Computed values

1. CoNi$_9$Ge$_2$ (cobalt nickel germanide) (P4/mmm): r²SCAN net magnetic moment 0.4 μB/atom
2. CaMg6Zn6 (Immm): r²SCAN states at the Fermi level per eV per atom of its element (Ca 3d) 0.74, states at the Fermi level per eV per atom of its element (Zn 3d) 0.006
3. TiTa$_5$C$_4$ (titanium tantalum carbide) (C2/m): r²SCAN formation energy -0.7 eV/atom
4. intermetallic Ru$_6$GaAl$_5$ (Immm): r²SCAN elastic constant (C11) 388 GPa, elastic constant (C12) 163 GPa, elastic constant (C13) 117 GPa, elastic constant (C22) 343 GPa, elastic constant (C23) 163 GPa, elastic constant (C33) 389 GPa
5. CdThMo$_3$O$_{12}$ (cadmium thorium molybdenum oxide) (P6$_3$/m): r2SCAN shifted to the HSE06 gap onset of direct absorption at 1 per μm 5.27 eV, calculated onset above band gap 0.06 eV, onset of direct absorption at 10 per μm 5.51 eV, direct absorption at 589 nm 0.00 per μm, efficiency of an ideal solar cell 0.5 μm thick by direct absorption 0.0 %
6. Na$_2$Sc$_2$PaS$_6$ (sodium scandium protactinium sulfide) (C2/m): r²SCAN net magnetic moment 0.1 μB/atom
7. Cs4ZnGe2O7 (P-1): r²SCAN distance to the next valence band 0.51 eV
8. Pd6SiSb2 (P-62m): r²SCAN unscreened plasma energy of free electrons 4.24 eV, least unscreened plasma energy over polarisations 4.17 eV, lowest plasmon 17.73 eV, plasmonic quality −ε1/ε2 at 633 nm 0.05, sunlight absorbed by an opaque piece 41 %, daylight through a 10 nm film 20 %